Relaxed structures from a DFT study of a regular Si-O bond near the interface of orthorhombic Hf0.5Zr0.5O2(100) on amorphous SiO2

They can include metastable forms and reference structures, such as a clean host or a free molecule. Learned potentials proposed many of the starting structures, and made any amorphous part.

A reaction's end (H3Hf25NO174Si37Zr25), relaxed in r2SCAN:
265
Lattice="11.3069 0 0 0.0483 11.343 0 0 0 25.8547" pbc="T T T"
O 9.685 7.991 0.004
O 11.185 10.27 0.033
O 6.728 1.066 0.162
O 2.877 6.005 0.164
O 4.947 7.645 0.224
O 7.264 8.841 0.246
O 9.306 1.883 0.284
O 0.346 6.783 0.313
O 4.876 4.116 0.398
O 2.444 10.917 0.371
Zr 9.11 4.124 0.947
Zr 2.416 1.843 0.959
Hf 1.092 4.976 0.953
Hf 3.555 9.298 1.059
Zr 11.292 8.607 1.194
Zr 4.644 5.836 1.303
Zr 6.831 10.69 1.277
Hf 10.462 0.613 1.44
Hf 5.906 2.778 1.361
Hf 8.228 7.4 1.398
O 8.797 10.742 1.738
O 4.248 1.595 1.776
O 10.915 3.686 1.823
O 6.597 6.196 1.853
O 1.862 8.444 1.874
O 7.685 3.321 2.427
O 2.024 3.413 2.441
O 5.311 10.086 2.401
O 0.936 1.091 2.461
O 8.896 5.611 2.578
O 9.907 7.929 2.559
O 6.479 1.022 2.747
O 3.198 5.587 2.665
O 4.16 7.914 2.653
O 11.036 10.238 2.687
O 0.696 6.128 2.93
O 5.284 4.037 2.999
O 7.479 8.685 2.956
O 3.007 10.725 3.028
O 9.783 1.62 3.109
Zr 4.592 0.511 3.625
Zr 0.259 2.857 3.623
Zr 2.422 7.334 3.624
Zr 7.06 5.12 3.653
Zr 9.268 9.702 3.727
Hf 7.945 1.817 4.023
Hf 3.425 4.085 4.027
Hf 10.305 6.305 4.017
Hf 5.646 8.596 3.962
Hf 1.254 10.888 3.987
O 3.492 1.993 4.456
O 10.327 4.244 4.51
O 5.819 6.536 4.463
O 1.236 8.797 4.495
O 8.088 11.104 4.525
O 0.504 1.288 5.036
O 5.062 10.343 5.035
O 7.291 3.561 5.061
O 2.75 5.821 5.129
O 9.567 8.097 5.057
O 1.675 3.562 5.235
O 8.467 5.835 5.218
O 6.18 1.301 5.341
O 3.937 8.09 5.256
O 10.712 10.389 5.277
O 4.682 4.257 5.717
O 0.182 6.526 5.717
O 6.959 8.816 5.668
O 2.474 11.088 5.716
O 9.164 2.02 5.758
Zr 2.305 1.81 6.297
Zr 9.105 4.088 6.304
Zr 4.572 6.356 6.289
Zr 0.072 8.637 6.281
Zr 6.852 10.896 6.297
Hf 10.363 0.639 6.621
Hf 8.119 7.434 6.594
Hf 3.649 9.686 6.619
Hf 5.856 2.886 6.672
Hf 1.363 5.143 6.668
O 6.43 6.235 7.108
O 1.928 8.565 7.128
O 4.137 1.744 7.189
O 10.95 3.976 7.161
O 8.677 10.842 7.176
O 0.825 1.136 7.609
O 9.886 7.963 7.646
O 7.624 3.44 7.726
O 3.146 5.665 7.704
O 5.401 10.246 7.675
O 8.782 5.697 7.844
O 11.03 10.226 7.837
O 1.993 3.404 7.947
O 4.285 7.983 7.858
O 6.524 1.169 7.993
O 0.745 6.274 8.347
O 7.504 8.576 8.319
O 9.761 1.764 8.424
O 5.237 3.968 8.428
O 3.058 10.825 8.376
Zr 6.949 5.232 8.921
Zr 2.507 7.444 8.894
Zr 9.207 9.745 8.902
Zr 4.741 0.654 8.981
Zr 0.172 2.901 8.961
Hf 10.202 6.442 9.193
Hf 1.213 10.84 9.155
Hf 5.693 8.731 9.297
Hf 7.931 1.942 9.362
Hf 3.423 4.064 9.361
O 5.723 6.638 9.706
O 1.198 8.783 9.653
O 10.305 4.377 9.82
O 3.524 1.989 9.988
O 8.278 11.294 9.978
O 0.608 1.229 10.124
O 9.589 8.165 10.244
O 2.731 5.84 10.272
O 5.124 10.48 10.293
O 7.299 3.715 10.421
O 8.392 5.989 10.41
O 10.705 10.396 10.379
O 3.871 8.22 10.511
O 1.597 3.563 10.638
O 6.185 1.47 10.651
O 7.02 8.992 10.927
O 11.318 6.565 11.022
O 9.173 2.23 11.148
O 4.666 4.312 11.067
O 2.265 10.871 11.113
Zr 2.175 1.574 11.518
Zr 9.046 4.308 11.506
Zr 4.51 6.437 11.473
Zr 0.119 8.682 11.453
Hf 10.01 0.445 11.679
Zr 6.754 10.982 11.702
Hf 1.249 5.292 11.856
Hf 8.184 7.579 11.876
Hf 5.915 3.076 12.122
O 6.374 6.46 12.27
O 1.822 8.277 12.304
Hf 3.38 9.512 12.277
O 10.874 4.021 12.525
O 0.279 1.509 12.635
O 8.475 11.16 12.613
O 3.02 5.845 12.852
O 9.878 8.217 12.895
O 3.474 1.043 12.978
O 8.807 5.839 13
O 10.98 10.366 12.966
O 4.59 7.845 13.065
O 5.167 10.428 13.137
O 6.095 1.306 13.166
O 7.47 3.839 13.228
O 1.901 3.319 13.284
Si 0.289 2.906 13.427
O 7.304 8.389 13.518
O 4.55 3.456 13.608
Si 4.79 0.557 13.793
O 0.796 5.892 13.786
Si 6.048 7.42 13.782
Si 10.332 9.31 14.023
Si 7.825 5.191 14.141
O 2.746 9.882 14.183
Si 2.275 6.149 14.326
Si 3.17 3.544 14.396
O 6.538 6.056 14.655
O 0.307 8.743 14.825
O 11.058 2.711 14.891
O 2.895 4.923 15.195
O 2.557 7.472 15.201
Si 1.877 8.959 15.16
H 5.037 9.147 15.189
O 9.215 9.623 15.159
O 4.751 0.689 15.43
N 5.471 8.253 15.418
O 2.856 2.383 15.491
O 8.732 4.979 15.472
H 4.777 7.703 15.92
O 0.365 0.293 15.983
H 6.261 8.438 16.033
Si 11.073 1.772 16.203
Si 4.094 1.858 16.383
O 9.547 7.351 16.449
O 9.517 1.582 16.604
O 5.053 3.175 16.553
Si 9.256 8.938 16.639
Si 9.432 5.757 16.714
O 1.811 9.559 16.69
O 10.827 5.006 17.062
Si 0.576 10.499 17.152
O 0.556 2.618 17.334
O 7.501 3.086 17.328
O 7.8 9.114 17.426
O 10.48 9.681 17.417
Si 6.042 3.594 17.762
O 3.671 1.414 17.89
Si 8.703 2.175 17.862
Si 11.099 3.804 18.131
O 8.642 5.574 18.099
O 6.102 5.174 18.162
O 0.905 11.323 18.508
O 8.075 0.942 18.685
O 9.74 3.098 18.712
Si 7.117 8.901 18.925
Si 7.362 5.8 19.019
O 5.567 2.756 19.061
O 5.496 9.04 19.177
O 0.683 4.323 19.346
O 7.356 7.371 19.336
Si 4.258 1.856 19.357
O 1.292 6.902 19.688
O 7.835 9.954 19.908
Si 8.469 0.072 19.984
Si 0.341 10.954 19.978
O 4.717 0.532 20.137
O 0.565 9.374 20.09
O 10.094 11.271 20.073
O 3.304 2.662 20.407
O 7.492 5.034 20.426
Si 1.175 5.436 20.377
O 3.103 8.729 20.396
Si 1.566 8.234 20.576
Si 4.709 8.784 20.607
O 2.645 5.104 20.93
O 1.01 0.446 21.139
O 5.093 4.368 21.21
O 7.995 0.875 21.276
O 5.205 7.432 21.348
Si 3.581 3.912 21.442
Si 4.7 0.155 21.719
Si 6.598 4.608 21.703
O 0.19 5.527 21.662
O 5.096 9.931 21.686
O 1.103 7.935 22.103
O 7.228 3.246 22.274
O 3.274 0.393 22.377
Si 7.247 1.651 22.443
Si 1.705 0.653 22.569
O 5.753 1.05 22.553
O 6.522 5.768 22.834
Si 0.468 6.619 22.836
Si 5.476 7.009 22.896
O 3.391 3.676 23.039
O 1.414 2.137 23.146
O 4.099 6.659 23.65
O 10.413 6.78 23.682
O 6.174 8.215 23.745
O 1.226 10.925 23.674
O 8.097 1.384 23.795
O 1.626 6.192 23.861
Si 2.518 2.854 24.139
Si 2.837 6.935 24.666
O 3.314 1.731 24.966
O 2.67 8.469 25.149
Si 7.926 1.902 25.292
Si 10.194 6.447 25.272
Si 5.881 8.675 25.252
Si 1.136 11.102 25.264
O 1.874 3.587 25.488
O 10.687 4.8 25.521
O 7.435 3.406 25.637
O 5.207 10.101 25.628
O 0.59 1.228 25.784
O 8.641 5.902 25.811

A reaction's end (H3Hf25NO174Si37Zr25), relaxed in r2SCAN:
265
Lattice="11.3069 0 0 0.0483 11.343 0 0 0 25.8547" pbc="T T T"
O 9.696 7.984 0.007
O 11.184 10.265 0.04
O 2.882 6.004 0.131
O 6.735 1.071 0.153
O 4.962 7.647 0.218
O 9.312 1.881 0.278
O 0.363 6.784 0.294
O 7.279 8.841 0.253
O 4.884 4.115 0.392
O 2.444 10.911 0.36
Zr 9.123 4.12 0.944
Zr 2.421 1.836 0.958
Hf 1.108 4.981 0.951
Hf 3.569 9.299 1.04
Zr 11.304 8.598 1.193
Zr 4.65 5.84 1.285
Zr 6.841 10.696 1.264
Hf 10.467 0.61 1.436
Hf 5.917 2.78 1.354
Hf 8.239 7.395 1.397
O 8.804 10.742 1.738
O 4.26 1.595 1.768
O 10.929 3.686 1.82
O 6.603 6.193 1.849
O 1.88 8.442 1.862
O 7.696 3.321 2.424
O 2.035 3.408 2.442
O 5.322 10.084 2.385
O 0.943 1.087 2.458
O 3.199 5.583 2.643
O 8.907 5.609 2.579
O 4.178 7.908 2.638
O 9.919 7.926 2.558
O 6.491 1.023 2.741
O 11.045 10.235 2.684
O 0.705 6.132 2.92
O 5.294 4.038 2.994
O 7.494 8.678 2.958
O 3.018 10.727 3.017
O 9.794 1.623 3.104
Zr 4.602 0.513 3.614
Zr 0.272 2.855 3.616
Zr 7.071 5.119 3.648
Zr 2.44 7.335 3.614
Zr 9.28 9.7 3.72
Hf 5.66 8.595 3.946
Hf 7.956 1.819 4.018
Hf 3.438 4.085 4.017
Hf 10.318 6.306 4.014
Hf 1.266 10.886 3.979
O 3.506 1.996 4.446
O 10.344 4.245 4.505
O 5.833 6.537 4.461
O 1.247 8.795 4.486
O 8.103 11.105 4.517
O 0.521 1.287 5.031
O 5.084 10.341 5.015
O 7.308 3.563 5.058
O 2.768 5.82 5.121
O 9.583 8.097 5.055
O 1.69 3.563 5.232
O 8.486 5.835 5.218
O 3.942 8.092 5.228
O 6.199 1.302 5.34
O 10.725 10.389 5.271
O 4.697 4.256 5.71
O 0.198 6.524 5.715
O 6.975 8.814 5.664
O 2.494 11.091 5.703
O 9.182 2.02 5.751
Zr 2.314 1.811 6.287
Zr 9.134 4.083 6.294
Zr 4.591 6.358 6.277
Zr 0.08 8.639 6.271
Zr 6.883 10.897 6.287
Hf 10.386 0.641 6.619
Hf 8.134 7.434 6.589
Hf 3.674 9.688 6.588
Hf 5.873 2.892 6.665
Hf 1.377 5.14 6.668
O 6.454 6.223 7.103
O 1.947 8.573 7.113
O 4.151 1.748 7.174
O 10.974 3.961 7.152
O 8.701 10.85 7.175
O 0.851 1.13 7.605
O 9.903 7.963 7.641
O 5.413 10.259 7.638
O 7.652 3.436 7.721
O 3.158 5.672 7.707
O 8.805 5.697 7.847
O 4.333 7.976 7.801
O 11.057 10.226 7.83
O 2.009 3.397 7.949
O 6.546 1.174 7.994
O 0.754 6.266 8.35
O 7.533 8.604 8.313
O 9.79 1.752 8.418
O 5.254 3.965 8.424
O 3.081 10.81 8.372
Zr 2.513 7.469 8.845
Zr 6.996 5.204 8.901
Zr 9.247 9.739 8.901
Zr 4.749 0.669 8.952
Zr 0.2 2.89 8.97
Hf 10.217 6.444 9.201
Hf 5.716 8.773 9.249
Hf 1.241 10.819 9.166
Hf 7.965 1.928 9.36
Hf 3.425 4.038 9.381
O 1.154 8.757 9.634
O 5.818 6.677 9.685
O 10.313 4.368 9.779
O 3.535 1.961 10.001
O 8.303 11.283 9.995
O 0.658 1.217 10.118
O 9.601 8.16 10.244
O 5.218 10.514 10.23
O 2.752 5.861 10.29
O 3.859 8.277 10.345
O 7.343 3.707 10.417
O 8.39 5.991 10.428
O 10.724 10.392 10.382
O 6.227 1.5 10.675
O 1.645 3.576 10.674
O 4.687 4.274 11.031
O 6.99 8.948 10.997
O 9.245 2.229 11.114
O 11.272 6.515 11.065
O 2.279 10.824 11.146
Zr 4.547 6.501 11.278
Zr 0.095 8.64 11.446
Zr 2.189 1.542 11.537
Zr 9.116 4.306 11.483
Hf 9.992 0.424 11.681
Zr 6.724 10.985 11.711
Hf 1.336 5.389 11.929
Hf 8.095 7.516 11.957
Hf 5.991 3.101 12.106
O 1.851 8.061 12.167
O 6.262 6.093 12.337
Hf 3.347 9.4 12.348
O 10.967 4.114 12.532
O 0.264 1.528 12.612
O 8.455 11.155 12.625
O 4.691 7.891 12.756
O 3.379 5.65 12.925
O 9.773 8.243 12.874
O 8.852 5.784 12.99
O 10.978 10.332 12.954
O 3.402 1.012 13.081
H 3.946 4.812 13.07
O 5.129 10.427 13.099
O 6.029 1.329 13.167
O 7.659 3.684 13.218
O 1.918 3.289 13.337
Si 0.3 2.925 13.402
O 4.497 3.487 13.6
O 7.129 8.059 13.649
Si 4.766 0.524 13.813
O 1.222 5.986 13.802
Si 5.928 6.975 13.782
Si 10.249 9.32 14.012
Si 8.005 5.021 14.171
O 2.69 9.562 14.249
Si 3.14 3.415 14.489
Si 2.663 6.198 14.587
O 6.69 5.751 14.721
O 11.014 2.76 14.844
O 0.179 8.72 14.842
N 4.544 6.935 14.959
O 9.091 9.636 15.098
H 4.326 7.898 15.202
O 2.95 4.775 15.331
Si 1.715 8.854 15.333
O 4.764 0.603 15.454
O 2.844 2.235 15.543
O 8.991 4.888 15.452
O 2.219 7.358 15.66
H 4.808 6.47 15.827
O 0.269 0.353 15.949
Si 11.029 1.851 16.172
Si 4.095 1.732 16.438
O 9.458 7.38 16.44
O 9.482 1.683 16.584
O 5.044 3.059 16.579
Si 9.103 8.964 16.59
Si 9.461 5.786 16.728
O 1.629 9.647 16.762
O 10.874 5.154 17.211
Si 0.38 10.59 17.157
O 0.546 2.709 17.267
O 7.479 3.054 17.419
O 7.666 9.141 17.37
O 10.294 9.758 17.377
Si 6.002 3.532 17.796
O 3.655 1.321 17.947
Si 8.735 2.197 17.911
O 8.543 5.538 18.017
Si 11.131 3.856 18.156
O 6.011 5.121 18.154
O 0.555 0.13 18.503
O 8.238 0.904 18.722
O 9.774 3.141 18.732
Si 7.024 8.896 18.864
Si 7.289 5.783 18.962
O 5.535 2.701 19.098
O 7.263 7.356 19.241
O 5.423 9.056 19.197
Si 4.229 1.806 19.409
O 0.753 4.275 19.384
O 1.321 6.884 19.687
O 0.672 9.4 19.92
O 7.779 9.912 19.864
Si 0.283 10.95 20.002
Si 8.505 11.338 20.033
O 4.696 0.499 20.203
O 3.281 2.64 20.443
O 7.463 5.041 20.382
Si 1.203 5.427 20.391
O 10.044 11.092 20.351
Si 1.56 8.238 20.55
O 3.109 8.7 20.5
Si 4.713 8.78 20.653
O 2.665 5.11 20.968
O 1.033 0.431 21.12
O 5.094 4.341 21.216
O 7.872 0.813 21.268
O 5.253 7.423 21.355
Si 3.583 3.899 21.462
Si 6.605 4.595 21.678
O 0.193 5.534 21.656
O 5.116 9.914 21.748
Si 4.693 0.133 21.786
O 0.967 8 22.046
O 7.245 3.23 22.233
O 3.258 0.348 22.428
Si 7.215 1.641 22.448
Si 1.691 0.637 22.569
O 5.713 1.069 22.622
O 6.546 5.738 22.827
Si 0.437 6.657 22.808
Si 5.513 6.99 22.898
O 1.415 2.127 23.143
O 3.397 3.671 23.06
O 4.129 6.657 23.648
O 10.394 6.771 23.678
O 1.183 10.92 23.671
O 8.101 1.39 23.784
O 1.635 6.269 23.803
O 6.222 8.186 23.754
Si 2.516 2.841 24.142
Si 2.852 6.949 24.641
O 3.311 1.72 24.971
O 2.698 8.48 25.135
Si 5.904 8.669 25.245
Si 7.935 1.905 25.282
Si 10.202 6.443 25.268
Si 1.129 11.098 25.261
O 1.875 3.581 25.49
O 10.699 4.799 25.522
O 7.445 3.409 25.633
O 5.228 10.099 25.608
O 0.591 1.225 25.785
O 8.65 5.897 25.812

A reaction's end (H3Hf25NO174Si37Zr25), relaxed in HSE06:
265
Lattice="11.3069 0 0 0.0483 11.343 0 0 0 25.8547" pbc="T T T"
O 9.696 7.98 0.018
O 11.207 10.248 0.055
O 6.747 1.062 0.182
O 2.891 5.996 0.158
O 4.965 7.642 0.235
O 9.318 1.887 0.282
O 0.358 6.784 0.314
O 7.276 8.848 0.252
O 4.909 4.139 0.404
O 2.456 10.919 0.376
Zr 2.41 1.831 0.964
Zr 9.118 4.125 0.956
Hf 1.101 4.977 0.965
Hf 3.564 9.293 1.06
Zr 11.295 8.589 1.211
Zr 4.65 5.838 1.309
Zr 6.835 10.686 1.29
Hf 10.461 0.602 1.442
Hf 5.912 2.784 1.366
Hf 8.228 7.397 1.403
O 4.239 1.623 1.787
O 10.912 3.714 1.845
O 8.791 10.752 1.753
O 6.592 6.209 1.874
O 1.863 8.461 1.884
O 7.685 3.33 2.431
O 2.013 3.406 2.445
O 5.311 10.093 2.404
O 0.928 1.093 2.459
O 8.887 5.614 2.586
O 9.899 7.934 2.564
O 3.19 5.588 2.652
O 4.154 7.917 2.659
O 11.026 10.232 2.693
O 6.47 1.025 2.751
O 0.7 6.161 2.929
O 7.482 8.708 2.949
O 5.288 4.062 2.994
O 3.011 10.753 3.029
O 9.79 1.635 3.102
Zr 4.586 0.515 3.619
Zr 0.252 2.853 3.621
Zr 2.42 7.333 3.619
Zr 7.058 5.124 3.655
Zr 9.264 9.701 3.728
Hf 7.947 1.818 4.024
Hf 3.425 4.086 4.021
Hf 10.303 6.306 4.02
Hf 5.648 8.599 3.963
Hf 1.254 10.886 3.987
O 3.515 2.003 4.466
O 10.347 4.254 4.52
O 5.837 6.547 4.473
O 1.256 8.803 4.503
O 8.108 11.113 4.532
O 0.512 1.289 5.025
O 5.068 10.353 5.027
O 7.299 3.568 5.055
O 2.756 5.825 5.116
O 9.572 8.102 5.053
O 1.683 3.558 5.23
O 8.475 5.832 5.218
O 6.202 1.302 5.346
O 3.95 8.089 5.258
O 10.72 10.383 5.274
O 9.179 2.039 5.746
O 4.692 4.277 5.706
O 0.192 6.546 5.709
O 6.973 8.836 5.656
O 2.483 11.105 5.707
Zr 2.306 1.81 6.285
Zr 9.107 4.09 6.297
Zr 4.573 6.356 6.282
Zr 0.075 8.638 6.274
Zr 6.856 10.896 6.289
Hf 10.361 0.642 6.612
Hf 8.118 7.439 6.589
Hf 3.647 9.69 6.611
Hf 5.854 2.891 6.665
Hf 1.361 5.148 6.658
O 6.423 6.259 7.111
O 1.92 8.589 7.132
O 4.13 1.769 7.189
O 10.943 4.001 7.164
O 8.671 10.863 7.181
O 0.823 1.148 7.588
O 9.887 7.973 7.635
O 7.623 3.452 7.712
O 3.142 5.68 7.686
O 5.401 10.256 7.654
O 8.771 5.707 7.835
O 11.024 10.233 7.827
O 1.984 3.415 7.936
O 4.273 7.993 7.855
O 6.512 1.181 7.987
O 0.751 6.293 8.331
O 7.513 8.6 8.303
O 9.769 1.784 8.408
O 5.243 3.992 8.412
O 3.065 10.846 8.359
Zr 0.172 2.904 8.943
Zr 6.946 5.238 8.907
Zr 2.501 7.449 8.881
Zr 9.214 9.748 8.887
Zr 4.735 0.659 8.962
Hf 1.218 10.838 9.143
Hf 10.203 6.44 9.18
Hf 7.932 1.946 9.348
Hf 3.425 4.065 9.348
Hf 5.697 8.737 9.28
O 5.737 6.649 9.7
O 1.208 8.789 9.651
O 10.319 4.381 9.816
O 3.54 1.997 9.986
O 8.309 11.305 9.976
O 0.626 1.236 10.094
O 9.588 8.169 10.225
O 2.738 5.847 10.251
O 5.145 10.493 10.256
O 7.305 3.723 10.4
O 8.4 5.985 10.393
O 10.712 10.395 10.364
O 3.874 8.222 10.499
O 6.2 1.474 10.634
O 1.607 3.564 10.62
O 7.023 9.01 10.912
O 4.674 4.333 11.045
O 11.324 6.577 10.999
O 9.172 2.242 11.127
O 2.28 10.887 11.093
Zr 4.508 6.445 11.449
Zr 0.101 8.681 11.433
Zr 2.17 1.575 11.494
Zr 9.045 4.308 11.485
Hf 9.981 0.443 11.657
Zr 6.74 10.992 11.683
Hf 1.245 5.292 11.834
Hf 8.171 7.58 11.854
Hf 5.912 3.083 12.098
O 6.365 6.467 12.251
O 1.795 8.297 12.289
Hf 3.361 9.505 12.27
O 10.869 4.021 12.507
O 0.274 1.513 12.595
O 8.447 11.183 12.597
O 3.012 5.859 12.822
O 9.869 8.216 12.873
O 10.945 10.366 12.944
O 3.447 1.054 12.968
O 8.799 5.836 12.973
O 4.585 7.844 13.043
O 6.072 1.313 13.136
O 5.147 10.446 13.101
O 7.466 3.845 13.202
O 1.89 3.32 13.269
Si 0.282 2.9 13.401
O 7.295 8.385 13.497
O 4.538 3.457 13.576
Si 4.769 0.569 13.768
O 0.798 5.888 13.758
Si 6.042 7.418 13.757
Si 10.315 9.305 14.004
Si 7.817 5.196 14.115
O 2.739 9.875 14.177
Si 2.271 6.153 14.298
Si 3.166 3.548 14.371
O 6.529 6.054 14.625
O 0.293 8.752 14.805
O 11.045 2.689 14.859
Si 1.859 8.96 15.149
O 9.201 9.608 15.144
O 2.898 4.931 15.162
O 2.535 7.471 15.184
H 5.043 9.145 15.164
O 4.741 0.696 15.404
N 5.465 8.247 15.392
O 2.861 2.4 15.478
O 8.717 4.996 15.453
H 4.761 7.702 15.882
O 0.349 0.3 15.986
H 6.249 8.422 16.015
Si 11.059 1.779 16.188
Si 4.093 1.861 16.365
O 5.061 3.166 16.543
O 9.532 7.353 16.453
O 9.507 1.596 16.593
Si 9.242 8.938 16.629
Si 9.413 5.76 16.704
O 1.786 9.56 16.676
O 10.806 5.013 17.055
Si 0.556 10.501 17.146
O 0.542 2.635 17.308
O 7.493 3.07 17.345
O 7.788 9.115 17.418
O 10.462 9.684 17.402
Si 6.034 3.583 17.761
O 3.667 1.415 17.87
Si 8.706 2.171 17.866
Si 11.089 3.813 18.118
O 8.62 5.565 18.085
O 6.09 5.162 18.158
O 0.874 11.325 18.505
O 8.112 0.931 18.697
O 9.741 3.099 18.706
Si 7.112 8.899 18.917
Si 7.347 5.795 19.009
O 5.549 2.75 19.054
O 5.495 9.038 19.183
Si 4.241 1.851 19.343
O 0.669 4.326 19.337
O 7.345 7.366 19.313
O 1.297 6.887 19.686
O 7.832 9.948 19.901
Si 8.48 0.057 19.997
Si 0.344 10.935 19.981
O 4.687 0.528 20.127
O 0.589 9.36 20.055
O 10.098 11.229 20.117
O 3.294 2.657 20.397
O 7.47 5.04 20.421
Si 1.172 5.426 20.375
O 3.109 8.699 20.403
Si 1.569 8.218 20.568
Si 4.71 8.78 20.611
O 2.641 5.086 20.919
O 1.02 0.412 21.147
O 5.084 4.345 21.237
O 8.004 0.862 21.285
Si 3.569 3.895 21.442
O 5.221 7.441 21.361
Si 4.689 0.16 21.709
Si 6.593 4.602 21.704
O 0.198 5.522 21.667
O 5.082 9.937 21.682
O 1.079 7.937 22.088
O 7.239 3.243 22.261
O 3.274 0.403 22.387
Si 7.249 1.649 22.439
O 5.754 1.054 22.526
Si 1.702 0.633 22.579
O 6.526 5.764 22.831
Si 0.469 6.622 22.835
Si 5.49 7.011 22.904
O 3.352 3.657 23.033
O 1.393 2.11 23.162
O 4.115 6.664 23.658
O 10.42 6.767 23.692
O 1.236 10.903 23.687
O 8.081 1.388 23.802
O 6.188 8.212 23.757
O 1.64 6.22 23.852
Si 2.495 2.839 24.146
Si 2.852 6.936 24.67
O 3.301 1.732 24.979
O 2.696 8.465 25.161
Si 7.934 1.901 25.301
Si 10.205 6.443 25.284
Si 5.894 8.672 25.262
Si 1.145 11.087 25.275
O 1.863 3.573 25.501
O 10.691 4.802 25.542
O 5.222 10.095 25.643
O 7.449 3.402 25.653
O 0.592 1.208 25.791
O 8.653 5.897 25.828
